Computed values

Task: estimate the LAK on r2SCAN geometries result for an O atom (bonded to 1 In and 2 Ga at 1.81 to 2.14 Å) in low-density non-crystalline InGaZnO4 (mass density 4.75 g/cm³) (pristine structure from quench run 3) (remark: such values missed their lab check; a learned potential made the glass).
Answer: ¹⁷O quadrupole coupling constant (C_Q) 4.85 MHz